Formula	Symmetry	System	Method	Remark	Result
orthorhombic TaRu2	Pnma, orthorhombic	-	r²SCAN	-	volume 15.0 Å^3/atom
monoclinic CrP4	C2/c, monoclinic	-	PBEsol	-	formation enthalpy -0.38 eV/atom
monoclinic Ba2Hf3Nb4O18	P2_1/c, monoclinic	-	r²SCAN	-	mass per unit volume 6.60 g/cm³; formation energy with respect to competing phases 33 meV atom⁻¹; cohesive energy 7.02 eV/atom
monoclinic Fe5Co4Ge	C2/m, monoclinic	isolated Mn solute atom	r²SCAN	-	enthalpy of solution of Mn -0.10 eV; heat of solution of manganese at its solubility limit 0.39 eV; relaxation volume of the Mn solute 0.8 Å3
PbZnIn2O6	R3	(0001) surface	r²SCAN	may be polar	specific surface energy 1.17 J/m^2
rocksalt ZrS(100) surface	Fm-3m, cubic	-	r²SCAN	-	vacuum work function 3.22 eV
MoFe2B4	Immm	(114) surface	r²SCAN	-	vacuum work function 4.61 eV
orthorhombic SrCu2GeSe4	Ama2, orthorhombic	-	r²SCAN	-	hydrogenic donor binding energy 58.0 meV; orbit radius of a donor electron in the hydrogenic model 10.2 Å; effective static dielectric constant seen by a point charge 12.2
trigonal PdAuSn2(01-11) surface	P-3m1, trigonal	-	RPBE	-	specific surface energy 0.61 J/m^2
trigonal NaRhSe2	P-3m1, trigonal	-	r2SCAN+rVV10	-	mass per unit volume 5.86 g/cm³; formation energy with respect to competing phases -49 meV atom⁻¹; cohesive energy 3.93 eV/atom
orthorhombic Gd2Ni2O5	Ima2, orthorhombic	-	r2SCAN+U	-	volume 12.4 Å^3/atom
tetragonal HfCuGeAs	P4/nmm, tetragonal	-	r2SCAN+rVV10	-	magnetic moment per atom 0.00 μB/atom
orthorhombic VCoGe	Pnma, orthorhombic	-	r²SCAN	-	mass per unit volume 7.78 g/cm³; formation energy with respect to competing phases 98 meV atom⁻¹; cohesive energy 4.69 eV/atom; DOS(E_F) 0.24 per eV per atom
rhombohedral Cs2PbNb6Cl18	R-3, rhombohedral	-	r2SCAN+rVV10	-	shear elastic modulus 14 GPa; Young's modulus E 36 GPa
monoclinic SrCa3Ni4(SO4)8	C2, monoclinic	-	r2SCAN+U	-	formation enthalpy -1.99 eV/atom
Li2SiO3	Cmc21	-	HSE06	-	calculated minimum direct energy gap 7.55 eV